Simulation summary

near-interfacial V_O in an amorphous HfO2/SiO2 bilayer, both layers amorphous, 2.7 Å into the amorphous HfO2 from interface 1, total charge +1, reaction: H in the O vacancy → the vacancy + H on a nearby anion by r²SCAN (remark: one path at one site in one model; not checked against measurements) → forward reaction barrier 3.21 eV, activation energy for the reverse reaction, E_a,r 0.30 eV, reaction energy 2.91 eV
regular Si-O bond near the interface of SiO2 on Si(001), 0.7 Å into the amorphous SiO2 from interface 1, total charge 0, reaction: among the atoms of Si-O + H2, a step that breaks H-H and forms Si-H and O-H by r²SCAN+rVV10 (remark: one path at one site in one model; a more direct path may be much lower; not checked against measurements) → forward reaction barrier 2.28 eV, activation energy for the reverse reaction, E_a,r 0.58 eV
N-Ga2Al dangling bond near the polar Al0.25Ga0.75N/Si3N4 interfaces, 1.0 Å into the Al0.25Ga0.75N from interface 2, the N face, (000-1), of Al0.25Ga0.75N against Si3N4, total charge 0, reaction: N• + H2 → N-H + H by RPBE (remark: one path at one site in one model; the bonds that change differ from those named; the released atom ends up bonded, not free; an end point may not be fully relaxed; more than one step, with one saddle converged; the path dips below its start; not checked against measurements) → forward reaction barrier 0.51 eV
regular Si-O bond near the interface of SiO2 on the polar faces of 4H-SiC, 1.7 Å into the amorphous SiO2 from interface 1, the Si face, (0001), of 4H-SiC against SiO2, total charge 0, reaction: Si-O + H2 → Si-H + H-O by r²SCAN (remark: one path at one site in one model; not checked against measurements) → forward reaction barrier 3.03 eV, activation energy for the reverse reaction, E_a,r 1.14 eV, reaction energy 1.90 eV
threefold-coordinated Si atom with one dangling bond and three O neighbours, near the interface between SiO2 and Si0.75Ge0.25(001) strained to the Si lattice, 3.6 Å into the amorphous SiO2 from interface 2, total charge 0, reaction: Si• + H2 → Si-H + H by LC-ωPBE (remark: one path at one site in one model; the same calculation in HSE06 missed its lab check) → forward reaction barrier 0.54 eV
near-interface V_O in a HfO2/SiO2/Si(001) heterostructure, 0.1 Å into the amorphous HfO2 from interface 2, the first interface of SiO2 with HfO2, total charge 0, reaction: the O vacancy + H2 → 2 H on its cations by HSE (remark: one path at one site in one model; not checked against measurements) → forward reaction barrier 0.24 eV, activation energy for the reverse reaction, E_a,r 2.01 eV, reaction energy -1.77 eV
N_2O≡Si dangling bond near the Si(001)/Si4O5N2 interface, 1.9 Å into the amorphous Si4O5N2 from interface 1, total charge 0, reaction: Si-H + NH3 → Si-NH2 + H2 by r²SCAN (remark: one path at one site in one model; a route with other bond changes is lower; an end point may not be fully relaxed; more than one step, with one saddle converged; the path dips below its start; not checked against measurements) → forward reaction barrier 2.43 eV
Si DB (back bonds: 2 Ge, 1 Si) near the HfO2/SiO2/Si0.75Ge0.25(001) interface (Si0.75Ge0.25 pseudomorphic to Si), 0.6 Å into the Si0.75Ge0.25 from interface 4, the lower (001) face of Si0.75Ge0.25 against SiO2, total charge 0, reaction: Si• + NH3 → Si-NH2 + H by RPBE (remark: one path at one site in one model; the bonds that change differ from those named; the released atom ends up bonded, not free; not checked against measurements) → forward reaction barrier 1.24 eV, activation energy for the reverse reaction, E_a,r 0.42 eV, reaction energy 0.82 eV